DFT (r2SCAN) gives HfNi5 (space group F-43m) a wavenumber of the lowest-lying optical phonon at the Brillouin zone centre (negative if imaginary) of 105.8 cm-1. Experimentally, BN (cubic, F-43m) has a hole mobility of 500 cm²/(V s) (300 K, p-type, acceptor concentration 5e18 cm-3). Experimentally, unstrained BN (cubic, F-43m) has an electron mobility of 200 cm²/(V s) (300 K). PBEsol on HSE06 bands+SOC predicts that rhombohedral BN ((0001) plane strained biaxially by +0.75%) has an electron mobility perpendicular to the strained plane at 300 K of 172.5 cm² V⁻¹ s⁻¹, a μh (300 K, directional average) of 137.6 cm² V⁻¹ s⁻¹, a 300 K average hole mobility in the plane of the applied strain of 192.5 cm² V⁻¹ s⁻¹ and an out-of-plane hole mobility at 300 K (normal to the strain plane) of 27.77 cm² V⁻¹ s⁻¹.